Computed values

## gaseous FeF2(CO)3, name: tricarbonyldifluoroiron
binary-encounter-Bethe (BEB) theory on Hartree-Fock orbitals with an ωB97M-V threshold results
remark: not checked against measurements; Hartree-Fock's electronic state may differ from DFT's
total electron-impact ionization cross section at 10 eV: 0.0197 Å²
total electron-impact ionization cross section at 12 eV: 0.0684 Å²
total electron-impact ionization cross section at 15 eV: 0.210 Å²
total electron-impact ionization cross section at 20 eV: 1.52 Å²
total electron-impact ionization cross section at 30 eV: 5.26 Å²
total electron-impact ionization cross section at 50 eV: 9.41 Å²

## gaseous HfMe(NMe2)2⁺, singlet, cation of: bis(dimethylamido)(methyl)hafnium
ωB97X-D3(BJ) results
Hirshfeld charge on the Hf atom: 1.01 e
Hirshfeld charge on the methyl ligand: -0.11 e
Hirshfeld charge on each dimethylamido ligand: 0.05 e

## amorphous In-Ga mixed oxide with a molar In-to-Ga ratio of 3:1, In atom (bonded to 4 O; to 5 O without the defect; 2.59 Å from the defect) at an O vacancy (charge +2; the missing O was bonded to 2 In and 1 Ga; nearest metals In at 2.5 Å, In at 2.6 Å, Ga at 2.9 Å, Ga at 3.1 Å and In at 3.5 Å)
HSE06 on r2SCAN geometries results
remark: such values missed their lab check, which had only other elements; a learned potential made the glass
quadrupole coupling C_Q of ¹¹⁵In: 245 MHz

## a-SiCN:H with 39 at.% H (modeled as Si36N22C28H54), reaction Si-CH3 + HF → Si-F + CH4 of one molecule with one Si-CH3 bond, transition state for one representative 1.86 Å Si–C bond, attacked Si coordinated by 3 N and 1 C, leaving C by 3 H and 1 Si at 109°, 112° and 113° to that bond
r2SCAN+rVV10 results
remark: the glass is a bond-switching model
Bader charge of the attacked Si: 3.05 e
Bader charge of the leaving C: -0.66 e
Bader charge of the molecule's F: -0.80 e
Bader charge of the transferred H: 0.49 e

## gaseous TaFCl2, name: dichlorofluorotantalum
ωB97X-D3(BJ) results
remark: a ground state's spin is unsure
Ta-F distance: 1.842 Å
Ta-Cl distance (center to ligand): 2.258 Å
Cl-Ta-Cl angle: 120 degrees
Cl-Ta-F angle: 120 degrees

## atomic H adsorbed on Ni/Si-terminated NiSi(111) precovered with 0.6 iPr-dad per nm², 1.54 nm² cell, iPr-dad: 1,4-diisopropyl-1,4-diazabutadiene
r2SCAN+rVV10//rev-vdW-DF2 results
remark: the same calculation in rev-vdW-DF2 missed its lab check on clean surfaces; the clean surface's cell may differ in width
change in adsorption energy from the clean surface (positive if weaker): -0.02 eV

## hydrogenated amorphous silicon carbide (a-SiC:H, 42 at.% H, Si40C44H60 cell), reaction Si-CH3 + NH3 → Si-NH2 + CH4 of one molecule with one Si-CH3 bond, a single bond of length 1.85 Å selected for low TS energy, target Si bound to 4 C, departing C bound to 3 H plus 1 Si at 105°, 111° and 116° from the bond
rev-vdW-DF2 on r2SCAN+rVV10 geometries results
remark: the same calculation in r2SCAN+rVV10 missed its lab check on reaction energies; the glass is a bond-switching model
reaction energy (from the free gas and the empty glass, with the by-product removed to the gas, negative if favourable): -0.77 eV

## gas-phase dissociative ionization e⁻ + Sn(CH2SiMe3)Cl3 → SnCl3 + CH2SiMe3⁺ (rearranged) + 2 e⁻
PBE0-D3(BJ)//ωB97X-D3(BJ) results
remark: not checked against measurements
thermochemical threshold energy at 0 K: 9.30 eV

## amorphous In-Zn mixed oxide with a molar In-to-Zn ratio of 1:1, In atom (neighbours O at 2.12, 2.15, 2.19, 2.26 and 2.32 Å; nearest metal Zn at 3.04 Å; 2.18 Å from the defect) with the most spin in its sphere at an O vacancy (charge +1; the missing O was bonded to 2 In and 3 Zn; nearest metals Zn at 1.9 Å, In at 2.2 Å, Zn at 2.4 Å, Zn at 2.6 Å and In at 2.6 Å)
DFT (r2SCAN) results
remark: a learned potential made the glass; it may ionize in a larger cell; this form is never the stable one in HSE06
net s spin on the atom (in its PAW sphere): 0.058 electrons
net p spin on the atom (in its PAW sphere): 0.048 electrons
net d spin on the atom (in its PAW sphere): 0.009 electrons

## monoclinic indium gallium zinc oxide (InGaZnO4) in P2/m, #10, N_O, Ga and Zn ordered in rows, charge +4, C1 symmetry, local vibrational mode: the highest of 3 found about its light atoms
RPBE at r2SCAN's lattice results
remark: its lab check passed, but had no case like this; further local modes may be missing
harmonic wavenumber: 1073 cm-1

## CHCHC* dissociation to CCHC* and H* on C54-phase TiSi2(131) with mixed Si/Ti termination (indexed with a < b < c)
optB88-vdW//rev-vdW-DF2 results
remark: the same calculation in rev-vdW-DF2 missed its lab check
activation barrier from the adsorbed reactant: 0.98 eV

## a free-standing (111) film of 5 cation layers cut from polar orthorhombic (Pca21) Hf0.5Zr0.5O2, polar axis c, Hf and Zr in alternate planes, with 1 × (O replaced by N on the positive face and H⁺ added on the negative face) per 45 Å² cell
r2SCAN on r2SCAN+rVV10 geometries results
remark: not checked against measurements
surface energy (mean of both faces, relative to the crystal and free NH3 and H2O at 0 K): 1.6 J/m²
energy relative to the bulk monoclinic (P21/c) phase and free NH3 and H2O at 0 K: 499.5 meV per cation
energy of the crystal that it was cut from relative to the bulk monoclinic (P21/c) phase: 54.6 meV per cation
energy change from the bare film (per pair of charges put on the faces, taking up NH3 and giving off H2O, negative if favorable): 0.888 eV

## CH2CHCH(ads) on CoSi2(110) with Co/Si termination
RPBE//rev-vdW-DF2 results
remark: the same calculation in rev-vdW-DF2 missed its lab check
formation energy (against CH4(g) and H2(g)): 3.25 eV

## gas-phase reaction WCl2(OH)4 → WCl2(OH)3 + OH
a collision-limit estimate on CCSD(T)//PBE0-D3(BJ) results
remark: not checked against measurements
log10 of an upper bound on the high-pressure rate constant in s⁻¹ (200 °C): -15.6
log10 of an upper bound on the high-pressure rate constant in s⁻¹ (300 °C): -9.7
log10 of an upper bound on the high-pressure rate constant in s⁻¹ (400 °C): -5.6

## the reaction Ru(EtCp)(dmpd)* → Ru(EtCp)* + dmpd* on Ru(0001) precovered with 1.3 dmpd per nm², 1.59 nm² cell, dmpd: 2,4-dimethylpentadienyl
harmonic transition-state theory on optB88-vdW//rev-vdW-DF2 results
remark: the same calculation in rev-vdW-DF2 missed its lab check on clean surfaces' barriers; only an estimate, as no saddle converged; may be too fast, as any rise to the separated fragments isn't counted
log10 of the forward rate constant in s⁻¹ (200 °C): 0.6
log10 of the forward rate constant in s⁻¹ (300 °C): 2.5
log10 of the forward rate constant in s⁻¹ (400 °C): 3.8

## polar orthorhombic (Pca21) ZrO2 with Mg on 3.12% of the cation sites and compensating vacancies on 1.56% of the O sites, (111) film at -2% biaxial strain, one quasi-random Zr31MgO63 cell, single domain, axis 1 the long one and 3 along the polarization as counted from fluorite
r2SCAN+rVV10 results
clamped-ion piezoelectric constant e33: 0.62 C/m²
internal-strain part of the piezoelectric constant e33: -2.68 C/m²
clamped-ion elastic constant C33: 436 GPa